At the HSE06 hybrid DFT level, Hf on Y's site next to interstitial O in cubic Y2O3 (Ia-3) (charge 0, spin 1/2, on the Y site with 6 O at a mean 2.28 Å, about C1 symmetry, nucleus: Y with 7 O at 2.23 to 2.52 Å, 2.52 Å from the atom with the most spin) (remark: this charge is never the stable one; the isotropic part lacks core polarization) shows a principal ⁸⁹Y hyperfine value (smallest in size) of 0.88 MHz, a principal ⁸⁹Y hyperfine value (middle in size) of 0.92 MHz and a principal ⁸⁹Y hyperfine value (largest in size) of -3.35 MHz.